{"formula": "NH₃ on the TMM-covered Ru(101̄5) surface (2.2 TMM nm⁻²)", "case": "1.35 nm² cell, tmm: trimethylenemethane", "xc": "rev-vdW-DF2", "remark": "the layer rearranges into a lower form than its reference; the layer has a lower arrangement that the search missed; the search may have missed a lower arrangement of the layer", "shortest N–Ru bond length between adsorbate and surface [Å]": 2.21, "r_max(N–H), adsorbate-internal bonds [Å]": 1.03}